Simulation summary

TaNbO5 [Amm2] was studied in HSE (remark: doubtful: it includes the strain energy of another functional's geometry), where its energy relative to the P2/m order equals -1.039 meV/atom. Within GGA-PBE, PdLiPt3 [P2_1/m] (remark: doubtful: it includes the strain energy of another functional's geometry) is found to have an energy relative to the P2/m order of 19.04 meV/atom. TaNbW2 [C2/m] (C2/m order with 67% unlike pairs) was studied in WC (remark: doubtful: it includes the strain energy of another functional's geometry), where its energy relative to the P2/m order equals -3.476 meV/atom. Within GGA-PBEsol, ordered HfTa0.5Nb0.5C2 [Imma] (Imma site ordering, fraction of unlike pairs = 46%) (remark: doubtful: it includes the strain energy of another functional's geometry) is found to have an energy relative to the P2/m order of -0.169 meV/atom. Sn2GeSiO8 [Pm] was studied in GGA-PBE (remark: doubtful: it includes the strain energy of another functional's geometry), where its energy relative to the P2/m order equals 3.112 meV/atom. ordered W0.25Mo0.75 [C2/m] (ordered Immm structure) was studied in EAM (force field), where its energy relative to the P2/m order equals 1.703 meV/atom. SmPrO3 [P3m1] was studied in SevenNet-l3i5 (machine-learned potential), where its energy relative to the P2/m order equals 0.720 meV/atom. SnPb2Se3 [Cmcm] was studied in r2SCAN0 (remark: doubtful: it includes the strain energy of another functional's geometry), where its energy relative to the P2/m order equals -0.556 meV/atom.